First-principles data

Formula & Symmetry & Case & Functional & Remark & Highest zone-center phonon frequency [cm-1] \\
\hline
gamma-TiAl & P4/mmm & at 6 GPa & EAM (force field) & without LO-TO splitting & 451 \\